Computed values

r2SCAN gives the complex of substitutional Pt_Ni with off-centre C_Ni in nickel monosilicide (NiSi) (Pnma, no. 62) (MnP-type, supercell with 96 lattice sites) a Pt–C distance in the lowest-energy configuration found of 3.28 angstrom.

ωB97X-D3(BJ) predicts that the gas-phase ligand exchange Pt(MeCp)(CH3)3 + SiH(CH3)3 → PtH(MeCp)(CH3)2 + Si(CH3)4 has a length of the reacting Pt–C bond in the first reactant of 2.05 angstrom, a MBO(Pt–C) for the reacting bond in the first reactant of 0.95, a Hirshfeld charge q_Pt in reactant 1 of 0.49 e, a Si–H interatomic distance for the bond undergoing reaction in the second reactant of 1.49 angstrom, a Si-H Mayer BO (reacting bond, reactant 2) of 0.94 and a Hirshfeld charge on Si in the second reactant of 0.36 e.